Calculated properties

With ωB97M-V//ωB97X-D3(BJ), we obtain for bond scission of NbO⁺ in vacuum leading to separated Nb⁺ and O (remark: not checked against measurements; unsure, as CCSD(T) disagrees; an atom's spin-orbit lowering may be too small) an energy of dissociation at 0 K of 6.99 eV.
Calculations on the gas-phase dissociation Ta(O)Me3⁻ → TaMe3⁻ + O with ωB97M-V//ωB97X-D3(BJ) (remark: not checked against measurements; a ground state's spin is unsure) yield an energy of dissociation at 0 K of 8.56 eV.
With ωB97M-V//ωB97X-D3(BJ), we obtain for the NH2⁻ + Ru(NH2)2 fragmentation channel of gas-phase Ru(NH2)3⁻ (remark: not checked against measurements; a ground state's spin is unsure) an energy of dissociation at 0 K of 3.24 eV.
With ωB97M-V//ωB97X-D3(BJ), we obtain for the gas-phase dissociation ZrF(NMe2)2⁻ → ZrF(NMe2) + NMe2⁻ (remark: not checked against measurements; a ground state's spin is unsure) an energy of dissociation at 0 K of 3.88 eV.
With ωB97M-V//ωB97X-D3(BJ), we obtain for Cl⁻ formation from gas-phase Ta(SiH3)Cl4⁻ by neutral loss of Ta(SiH3)Cl3 (remark: not checked against measurements) an energy of dissociation at 0 K of 2.71 eV.
Calculations on the gas-phase dissociation Hf(CH2Ph)Cl3⁺ (rearranged) → Hf(CH2Ph)Cl2 + Cl⁺ with ωB97M-V//ωB97X-D3(BJ) (remark: not checked against measurements) yield an energy of dissociation at 0 K of 10.51 eV.
With ωB97M-V//ωB97X-D3(BJ), we obtain for the gas-phase release of a singly charged chlorine cation from PbOCl2⁺ to form PbOCl (remark: not checked against measurements) an energy of dissociation at 0 K of 4.71 eV.
With ωB97M-V//ωB97X-D3(BJ), we obtain for the gas-phase dissociation Sb(iPr)Cl2⁻ → Sb(iPr)Cl⁻ + Cl (remark: not checked against measurements) an energy of dissociation at 0 K of 3.58 eV.